At the HSE06 level, V4CrMn (space group P4/mmm) (-1.2% biaxial strain in the (100) plane) shows a density of states within about 0.2 eV of the Fermi energy of 0.525 states/eV per atom.